Simulation summary

Calculations on Cs2HgI2F2 in I4/mmm with r2SCAN+rVV10 shifted to the HSE06 gap yield an ordinary-ray index of refraction at a wavelength of 589 nm of 1.84 and an index of refraction for c-polarized light (589 nm) of 2.16.

With r2SCAN shifted to the HSE06 gap, we obtain for Li2CuRuF8 in Cmmm a refractive index along the a axis at 589 nm of 1.70, a refractive index along the b axis at 589 nm of 1.58 and an index of refraction for c-polarized light (589 nm) of 1.80.

With r2SCAN+rVV10 shifted to the HSE06 gap, we obtain for TbFe(CN)6·4H2O in Cmcm a refractive index along the a axis at 589 nm of 1.70, a refractive index along the b axis at 589 nm of 1.67 and an index of refraction for c-polarized light (589 nm) of 1.67.

Calculations on Ba2CuO2Cl in R-3m with r2SCAN shifted to the HSE06 gap yield an ordinary-ray index of refraction at a wavelength of 589 nm of 1.90 and an index of refraction for c-polarized light (589 nm) of 1.82.

Calculations on NaTlPb2Br6 in R3 with r2SCAN+rVV10 shifted to the HSE06 gap yield an ordinary-ray index of refraction at a wavelength of 589 nm of 2.21 and an index of refraction for c-polarized light (589 nm) of 2.19.

Calculations on Cs2Rb2PtO4 in C2/m with r2SCAN shifted to the HSE06 gap yield a refractive index at 589 nm in a direction 33° from the a axis of 1.66, a 589 nm refractive index for polarization 56° off the c-axis of 2.19 and a n (λ = 589 nm, E at 22° to b) of 2.25.

With r2SCAN shifted to the HSE06 gap, we obtain for Fr2Hf(BO3)2 in R-3m an ordinary-ray index of refraction at a wavelength of 589 nm of 1.76 and an index of refraction for c-polarized light (589 nm) of 1.70.

With r2SCAN+rVV10 shifted to the HSE06 gap, we obtain for C15H13FO3S in P-1 a 589 nm refractive index for polarization 31° off the c-axis of 1.63, a refractive index at 589 nm in a direction 8° from the a axis of 1.80 and a n (λ = 589 nm, E at 23° to b) of 1.98.

Calculations on LiBiCu2O4 in P4/nmm with r2SCAN shifted to the HSE06 gap yield an ordinary-ray index of refraction at a wavelength of 589 nm of 2.51 and an index of refraction for c-polarized light (589 nm) of 2.21.

Calculations on Na3MnIn3O8 in R-3m with r2SCAN+U shifted to the HSE06 gap yield an ordinary-ray index of refraction at a wavelength of 589 nm of 2.05 and an index of refraction for c-polarized light (589 nm) of 1.88.

Calculations on SnBr4·5H2O in C2/c with r2SCAN+rVV10 shifted to the HSE06 gap yield a refractive index along the b axis at 589 nm of 1.77, a 589 nm refractive index for polarization 42° off the c-axis of 1.80 and a refractive index at 589 nm in a direction 26° from the a axis of 1.85.

Calculations on TaClF8 in Pcca with r2SCAN+rVV10 shifted to the HSE06 gap yield a refractive index along the a axis at 589 nm of 1.62, a refractive index along the b axis at 589 nm of 1.54 and an index of refraction for c-polarized light (589 nm) of 1.63.